## Ag2Zn8Ga (C2/m)
DFT-r2SCAN results
ε2^inter(0.5 eV): 125
ε2^inter(0.75 eV): 67
ε2^inter(1 eV): 48
ε2^inter(1.25 eV): 35
ε2^inter(1.5 eV): 27
ε2^inter(2 eV): 17

## C12H16O3S (P21)
r²SCAN+rVV10 results
atomic volume: 8.7 A^3/atom